Calculated properties

When α-LiAlH4 (P21/c) is calculated with HSE06, the calculated band gap is 5.73 eV. We ran r²SCAN on AuPb₄(010) (Ccce) and found that its surface energy is 0.26 J/m². We ran r²SCAN on the (112) surface of Sc4Hf3O12 (P-1) and found that its ionization energy is 6.75 eV. We ran Boltzmann equation in r²SCAN+rVV10 on germanium diselenide (Fdd2) and found that its share of the lattice thermal conductivity that is tunnelling between modes at 300 K by the Boltzmann equation in r2SCAN is 32.11 %, its ratio of the best direction's lattice thermal conductivity to the worst's at 300 K by the Boltzmann equation in r2SCAN is 2.33, its lattice thermal conductivity in its worst direction at 300 K by the Boltzmann equation in r2SCAN is 0.25 W/(m K), its mean width of the phonons, as a share of their frequency, at 300 K by the Boltzmann equation in r2SCAN is 3.82 % and its mean lattice thermal conductivity at 300 K by the Boltzmann equation in r2SCAN is 0.45 W/(m K).